DFT results

Mo/Si-terminated β-W-type (A15) Mo3Si(100) at a coverage of one H adatom per cell, simulation cell covering 95 Å² of surface by r2SCAN + Boltzmann transport (remark: this method missed its lab check on pure metals) -> 1 − p, with p the Fuchs specularity parameter (0 for specular reflection) 0.302, surface-scattering contribution to the resistivity–thickness product per surface, thick-film limit, averaged over current directions 6.02 μΩ cm nm, single-surface contribution to Δρ·d in a thick film with current along the better-conducting of two orthogonal in-plane axes 5.95 μΩ cm nm, size-effect resistivity increment times thickness for each surface of a thick film, current parallel to the more resistive of two mutually perpendicular surface axes 6.08 μΩ cm nm, diffuse scattering cross section per defect 18.5 Å², Δ(ρt) relative to the clean surface, per defect per nm² 3.69 μΩ cm nm
Ti_Al substitutional defect at the Σ5 (310)[001] symmetric tilt GB in CuAl2 (θ), Al-site substitution at the loosest site, GB area per solute 0.91 nm² by r2SCAN (remark: not checked against measurements) -> bulk-to-segregation-site energy difference for the solute, substitutional in bulk CuAl2 as reference (negative = exothermic segregation) -0.51 eV
adsorbate layer of SiCl on Si-terminated RhSi(011) with the MnP structure (axes c > a > b), slab cell with a surface area of 1.58 nm² by optB88-vdW//rev-vdW-DF2 (remark: not checked against measurements) -> mean energy of formation per adspecies at a surface density of 12.6 nm⁻², relative to SiH4(g), HCl(g) and H2(g) -0.78 eV
extra Cu atom in amorphous hydrogenated SiC (SiC:H) containing 42% H, net charge -1, Fermi energy at midgap, cell average over ground-state sites by r2SCAN (remark: not checked against measurements; the glass is a bond-switching model) -> solution energy relative to bulk Cu 1.68 eV, solution energy relative to an isolated Cu atom -2.22 eV
HCO/γ-TiAl(110) (Al-terminated) by rev-vdW-DF2 (remark: this method missed its lab check; some starts fell apart, so it may be short-lived) -> ΔE_f (vs. CH4(g), H2O(g), H2(g)) 0.74 eV
Si(111), with one H on each top Si atom, ordered monolayer of the alkene C13H26 (Si-H* + R-CH=CH2 → Si-CH2CH2R*, R = undecyl), 5.21 molecules per nm², 2 per cell by r2SCAN+rVV10 on rev-vdW-DF2 geometries (remark: this kind of calculation missed its lab check; such changes were mostly too negative) -> vacuum level shift ΔE_vac on coating, excluding band bending -0.82 eV
clean W(110) surface, reaction [C2H3O2]* + MoCp2H2 → H* + [C2H3O2]MoH(C5H5)2* (MoCp2H2 = bis(cyclopentadienyl)dihydridomolybdenum) at a full inhibitor layer of acetic acid (bound by AcOH → C2H3O2* + ½ H2; 7.4 per nm²), in-plane cell area 1.48 nm² by r2SCAN+rVV10 (remark: not checked against measurements; from a constrained structure, not a true saddle) -> TS energy relative to separated reactants 8.80 eV, ΔE‡ (from the adsorbed state) 9.31 eV
substrate-free Hf0.5Zr0.5O2 film 6 cation layers thick, cut parallel to the (010) plane of the monoclinic P21/c crystal, alternating Hf and Zr planes, 2 O replaced by NH per 27 Å² cell on each surface by r2SCAN+rVV10 (remark: not checked against measurements; sensitive to the arrangement of H; the k-mesh can miss a band edge) -> electron affinity measured from the bulk E_C to the mean of the two surface vacuum levels 1.57 eV
dissociative electron attachment to gas-phase AgI yielding I⁻ and Ag by ωB97M-V//ωB97X-D3(BJ) (remark: not checked against measurements) -> thermochemical threshold at 0 K -0.47 eV
cyclo[CH2CH2CH2CHCH] adsorbed on Mo/Si-terminated tetragonal MoSi2(110) by optB88-vdW//rev-vdW-DF2 (remark: the same calculation in rev-vdW-DF2 missed its lab check) -> adsorption energy ΔE_ads (exothermic negative) -1.13 eV, formation energy (reference species: CH4(g), H2(g)) 3.67 eV
amorphous WO3 with 4.1 OH per nm² (a model of tungsten's native oxide), reaction [C2H3O2]* + Ru(tmm)(CO)3 → [C2H3O2]Ru(tmm)(CO)2* + CO (Ru(tmm)(CO)3 = tricarbonyl(trimethylenemethane)ruthenium) at a full inhibitor layer of acetic acid (bound by AcOH + OH* → C2H3O2* + H2O; 3.4 per nm²), 1.46 nm² cell, gas at 10 Pa by transition-state theory on rev-vdW-DF2//r2SCAN+rVV10 (remark: not checked against measurements; an unconfirmed saddle; one patch of a glass that a learned potential made; with estimated vibrations) -> log10 of the net turnover frequency in s⁻¹ at 150 °C, neglecting competing reactions -18.1, log10 of the net turnover frequency in s⁻¹ at 250 °C, neglecting competing reactions -14.7, log10 of the net turnover frequency in s⁻¹ at 350 °C, neglecting competing reactions -12.5
bare Mo(110) versus AlN(0001), with NH2 on three in four of the top Al atoms and NH3 on the rest, initial uptake of bis(tert-butylimido)bis(dimethylamido)molybdenum with no inhibitor, precursor at 10 Pa by transition-state theory on rev-vdW-DF2//r2SCAN+rVV10 (no better than guessing on published processes) (remark: this method missed its lab check on sticking probabilities; first steps on ideal surfaces, not a film's selectivity; this approach missed its lab check on selectivity; uptake on AlN may be too low; uptake on Mo(110) may be too high) -> log10 of the uptake rate ratio of Mo(110) to AlN at 150 °C 16.7, log10 of the uptake rate ratio of Mo(110) to AlN at 250 °C 15.3, log10 of the uptake rate ratio of Mo(110) to AlN at 350 °C 14.3
clean Ru(0001) surface, reaction C5H7O2* + H2 → Hacac + H* at a full inhibitor layer of acetylacetone (enol) (bound by Hacac → C5H7O2* + ½ H2; 2.5 per nm²), in-plane cell area 1.57 nm² by rev-vdW-DF2//r2SCAN+rVV10 (remark: r2SCAN+rVV10 missed its lab check on layers' densities and losses; the adsorbed molecule has a nearly broken bond) -> ΔE‡ (from the adsorbed state) 0.30 eV
freestanding anatase-phase (I41/amd) TiO2 nanosheet with (101) faces and 4 cation layers, (2×1) surface cell of 39 Å², 4 HF adsorbed per side by LDA on r2SCAN+rVV10 geometries (remark: not checked against measurements; these methods wrongly put other TiO2 phases below rutile) -> 0 K formation energy E_f relative to bulk rutile (P42/mnm) and HF(g) -454.6 meV per cation, E_rel of the parent bulk (ref. bulk rutile, P42/mnm) -35.8 meV per cation
Pt3Sb2 (Ibam), r2SCAN-relaxed structure, c < a < b by LAK -> ballistic conductance per unit area across the (111) plane 0.317 ×10¹⁵ S/m²
vacuum-separated ZrO2 (100) slab containing 6 cation planes and constructed from the non-centrosymmetric orthorhombic structure (space group Pca2_1), polar axis c, 1×2 cell, bare, doped with 2 N for O and 1 O vacancy per 51 Å² cell, dopants in the middle layers by r2SCAN on r2SCAN+rVV10 geometries (remark: not checked against measurements; the doped film is only metastable) -> dissolution energy of N from NH3 with formation of H2O 3.277 eV per N, magnitude of the change in the vacuum-level step ΔE_vac due to doping 0.15 eV
vapor-phase IrCl(CO)2 splitting into neutral IrCl(CO) and CO fragments by B2GP-PLYP-D3(BJ)//ωB97X-D3(BJ) (remark: not checked against measurements; includes a large, rough spin-orbit shift) -> BDE(0 K) 2.82 eV
perovskite CaTiO3 with 1 Si for Ti in 8 formula units, stress-free, space group P-1, pseudocubic axes a ≤ b ≤ c by PBEsol (remark: the same calculation in r2SCAN+rVV10 missed its lab check) -> wavenumber of the soft transverse optical phonon polarised along a 71 cm^-1, soft-mode frequency along the b axis 71 cm^-1, soft-mode frequency along the c axis 61 cm^-1, soft-mode fraction of the ionic dielectric constant along a 0.18, soft-mode fraction of the ionic dielectric constant along b 0.38, Δε_soft/ε_ion along c 0.67
W-doped nonpolar orthorhombic Hf0.5Zr0.5O2 (Pbcn) with 6.25% W and 3.12% compensating vacancies, both as fractions of the cation sites, σ = 0, single SQS configuration, Zr15Hf14W2O64 by HSE06 on r2SCAN+rVV10 geometries (remark: not checked against measurements) -> calculated VBM–CBM gap (counting any defect levels) 4.18 eV
non-crystalline InGaZnO4, O atom (neighbours Ga at 1.90 Å (which has 5 O), In at 2.09 Å (6 O), In at 2.10 Å (5 O); 2.55 Å from the defect) at an O vacancy (charge +2; the missing O was bonded to 2 In and 1 Zn; nearest metals Zn at 2.1 Å, In at 2.2 Å, In at 2.4 Å, Ga at 3.1 Å and Ga at 3.4 Å), spectral broadening 1 eV, measured ZnO peak used as the energy calibration standard by r2SCAN with half a core hole (remark: not checked against measurements; a learned potential made the glass) -> O K-edge XANES peak height (absolute cross section, peak 1 of 3) 0.77 Mb, absolute height of the 2nd of 3 peaks in the oxygen K-edge absorption spectrum 1.13 Mb, σ_peak (O K-edge XAS, peak 3 of 3) 0.92 Mb
a-MoO3 surface (4.1 OH nm⁻²) representing the native oxide of molybdenum, HfCl4 adsorbed, in-plane cell area 1.46 nm² by transition-state theory on ωB97M-V//r2SCAN+rVV10 (remark: not checked against measurements; one patch of a glass that a learned potential made) -> E_a(molecular desorption, 250 °C) in the Arrhenius rate law 0.98 eV, lg(k_des/s⁻¹), molecular desorption, T = 150 °C 5.6, lg(k_des/s⁻¹), molecular desorption, T = 250 °C 7.9, lg(k_des/s⁻¹), molecular desorption, T = 350 °C 9.4, lg(k_des/s⁻¹), molecular desorption, T = 450 °C 10.4
m-hafnium oxide, point defect In_Hf, charge +1, spin 1, about C1 symmetry, nucleus: O with 2 Hf at 2.07 to 2.10 Å, 1 O at 2.32 Å and 1 In at 2.50 Å, 2.98 Å from the atom with the most spin by HSE06 (remark: a lower, rearranged state exists) -> oxygen-17 hyperfine interaction tensor eigenvalue closest to zero 22.2 MHz, ¹⁷O principal hyperfine coupling constant (middle by magnitude) 23.7 MHz, largest-magnitude principal value of the ¹⁷O hyperfine tensor -120 MHz, A_iso^core(¹⁷O) 40.9 MHz
amorphous InGaZnO_x (In/Ga/Zn molar ratio 2/1/1), O atom (bonded to 2 In and 1 Zn; 3.93 Å from the defect) at interstitial H (charge -1; as a hydroxyl; nearest metals In at 2.6 Å, In at 2.6 Å, Ga at 2.6 Å, In at 3.0 Å and In at 3.1 Å) by HSE06 on r2SCAN geometries (remark: such values missed their lab check; a learned potential made the glass; it may ionize in a larger cell; metals trap two of the electrons, and in HSE06 such forms are almost never as stable as charge +1; includes a lasting rearrangement of the glass) -> ¹⁷O quadrupolar coupling constant C_Q 3.81 MHz
Ru-decorated Σ3 (111)[1-10] STGB of BCC Mo, substituted for Mo, areal solute concentration 5.82 atoms/nm² by PBEsol + Landauer transport (remark: the same calculation in r2SCAN missed its lab check on pure metals' clean boundaries; may not be converged) -> increase in resistance-area product over the clean boundary 0.399 fΩ m², Sharvin-corrected specific resistance 1.17 fΩ m², mean electron reflection probability 59.4 %, Landauer conductance per unit area 0.5074 ×10¹⁵ S/m²